Task: estimate the rev-vdW-DF2 result for V2W2S5Te3 [P3m1] (lattice parameters set to W2Mo2S5Te3 values).
Answer: net magnetization 0.12 μB/atom

Q: What does optPBE-vdW give for Sn2Cd6Se6TeS [Imm2]?
A: The calculated E_gap is 0.00 eV.

Q: What does MACE-MPA-0 (machine-learned potential) give for Sn7Co2Ca [I4/mmm]?
A: The shear modulus (VRH average) is 25.48 GPa, the polycrystalline Young's modulus (Hill) is 67.76 GPa, the elastic stiffness constant C11 is 102.5 GPa, the elastic stiffness constant C12 is 55.92 GPa, the elastic stiffness constant C13 is 42.39 GPa and the elastic stiffness constant C33 is 110.2 GPa.

Task: estimate the GGA-PBEsol result for wurtzite zinc telluride (uniaxial [11-20] strain of -2%).
Answer: hole effective mass (harmonic mean over directions) 0.229 m_0, ΔE vs. the undeformed cell 2.597 meV atom⁻¹ and σ (uniaxial, tension positive) -1.388 GPa
Experimentally, unstrained ZnTe (zincblende, F-43m) has a hole mass of 0.65 m_e.

Q: What does GGA-PBEsol give for ZrTiPd2Si2 [P-4m2] (P-4m2 order with 100% unlike pairs)?
A: The average volume per atom is 17.4 Å^3/atom.

Q: What does CHGNet 0.3.0 (machine-learned potential) give for Ru2PO5 [I4_1/amd] (remark: without LO-TO splitting)?
A: The highest phonon wavenumber at q = 0 (without LO–TO splitting) is 895 cm-1.

Task: estimate the DFT-LDA result for Na8SF6 [R-3].
Answer: calculated E_g^dir 2.698 eV

Q: What does rMS-RPBEl give for LuScSe2 [P-3m1]?
A: The calculated E_gap is 0.00 eV.

Q: What does HSE03 give for AuFe8 [Immm] (collinear AFM, moments changing sign from one (001) plane to the next)?
A: The calculated E_gap is 0.00 eV.

Task: estimate the AM05 result for PbMnSc [Pnma].
Answer: net magnetization 0.00 μB/atom

Q: What does vdW-DF give for Ga2AgCuS3Te [Cm] (remark: doubtful: it includes the strain energy of another functional's geometry)?
A: The enthalpy of formation is -0.48 eV per atom.

Q: What does r2SCAN+D3(BJ) give for C4H9NSe3 [P2_12_12_1]?
A: The average volume per atom is 13.4 Å^3/atom.

Task: estimate the PET-OMat-S (machine-learned potential) result for Ta3Ti3Si4 [Amm2].
Answer: enthalpy of formation -0.72 eV per atom

Q: What does DFT-LDA give for A15 V3Sn [Pm-3n] (-1.2% uniaxial strain along [111])?
A: The electronic density of states near the Fermi level (within about 0.2 eV) is 1.637 states/eV per atom.

Task: estimate the SevenNet-0 (machine-learned potential) result for Co2Ni [C2/m].
Answer: average volume per atom 10.8 Å^3/atom

Q: What does r²SCAN give for TiPdAu [I4mm] (-1% uniaxial strain along [110])?
A: The mean transverse normal strain is 0.262 %.

Task: estimate the r²SCAN result for In3MgEu4 [R-3m].
Answer: enthalpy of formation -0.49 eV per atom

Task: estimate the SevenNet-0 (machine-learned potential) result for Co3Mn2Si [Cmmm] (+3% biaxial strain parallel to (001)).
Answer: average volume per atom 11.5 Å^3/atom

Q: What does r²SCAN give for Ni2Ag3F7 [I4/mmm] (at 16 gigapascals)?
A: The lattice parameter a is 3.781 angstrom, the unit-cell edge length c is 19.09 angstrom, the calculated density is 6.987 g/cm^3 and the average nearest-neighbor distance is 2.010 angstrom.

Q: What does MN15-L give for Ni6Pt2LaCaB2 [P6/mmm] (+2% biaxial strain parallel to (0001))?
A: The electronic density of states near the Fermi level (within about 0.4 eV) is 0.431 states/eV per atom.

Task: estimate the LDA (VWN) result for SrHfPb2O6 [F-43m] (on the lattice of CaHfPb2O6).
Answer: calculated E_g^dir 2.749 eV

Task: estimate the GGA-PBEsol result for TiWMoCo [Imm2] (-0.5% uniaxial strain along [010]).
Answer: average volume per atom 14.2 Å^3/atom

Task: estimate the BEEF-vdW result for Ga3In3AsSb5 [Pmm2].
Answer: R at 589 nm 77.32 %, index of refraction at 589 nm 2.305, k (589 nm) 5.452 and k (193 nm) 2.257

Q: What does HSEsol give for AlCr2LuO6 [R3]?
A: The net magnetization is 0.60 μB/atom.